First-principles data

α-quartz O2Si (space group P3221, no. 154), C-on-Si substitution paired with a F-on-O substitution, charge 0, spin 1/2, about C1 symmetry, nucleus: O with 1 C at 1.37 Å and 1 Si at 1.64 Å, 1.37 Å from the atom with the most spin by r2SCAN on HSE06 geometries (remark: in a test radical the isotropic part was over 25% off the all-electron value) → isotropic hyperfine parameter a for ¹⁷O -16.0 MHz, anisotropic part b of the ¹⁷O hyperfine interaction (A∥ = a_iso + 2b) -17.4 MHz
monoclinic HfO2 (space group P21/c, no. 14), Ni-on-Hf substitution, charge 0, spin 1, about C1 symmetry, nucleus: O with 3 Hf at 2.04 to 2.18 Å, 4.02 Å from the atom with the most spin by DFT-HSE06 (remark: the ground state is unsure) → isotropic hyperfine parameter a for ¹⁷O -5.03 MHz, anisotropic part b of the ¹⁷O hyperfine interaction (A∥ = a_iso + 2b) -3.93 MHz, ¹⁷O NQCC 1.29 MHz, electric field gradient asymmetry parameter 0.81, net spin within the atom's Voronoi cell 0.042 electrons, s contribution to the site's PAW-sphere spin magnetisation 0.002 electrons